{"compound": "rutile titanium dioxide", "system": "point defect Na_Ti", "method": "DFT-HSE06", "d_min(Na–O), q = +1 [angstrom]": 2.11, "off-center displacement of Na (charge state +1) [angstrom]": 0.10, "d_min(Na–O), q = -3 [angstrom]": 2.15, "off-center displacement of Na (charge state -3) [angstrom]": 0.01}